Computed values

When a W antisite on the Lu site in orthorhombic WLu2O6 (#19) (position 4a, x/a = 0.01, y/b = 0.1, z/c = 0.47) is calculated with r2SCAN with HSE06 band edges (remark: further charges may be stable), the zero phonon line (hole capture at charge +2) is 3.36 eV, the relaxation energy (hole capture at charge +2) is 0.85 eV, the mean phonon energy (hole capture at charge +2) is 76 meV, the lower bound on the Huang Rhys factor (hole capture at charge +2) is 11.2, the classical barrier to nonradiative capture (hole capture at charge +2) is 1.85 eV and the emission peak if radiative (hole capture at charge +2) is 2.51 eV.
We ran r2SCAN+SOC on tetragonal Au2HgF8 (#124) and found that its undoped Seebeck coefficient (900 K) is -828 μV/K.